Calculated properties

PBEsol + a Boltzmann size-effect model gives B19 MoRh (space group Pmma, #51) ((100) single crystal, transport along [010], fully diffuse surface scattering (p = 0)) (remark: not checked against measurements; its bulk resistivity comes from a calculation that missed its lab check; the lattice has imaginary phonons at 295 K in one or more functionals) a line resistivity at 295 K (5 nm CD, aspect ratio 1) of 16.4 uOhm cm, a line resistivity at 295 K (10 nm CD, aspect ratio 1) of 13.3 uOhm cm and a line resistivity at 295 K (20 nm CD, aspect ratio 1) of 11.4 uOhm cm.